Calculations on lithium sulfate in Cmcm, no. 63 with HSE06 yield a lattice constant a of 5.538 Å, a lattice constant b of 8.157 Å and a lattice constant c of 6.097 Å. With v2-sregTM, we obtain for Pd8SbP2(100) surface in C2/m, no. 12 (film thickness 3.5 Å) a work function of 4.66 eV.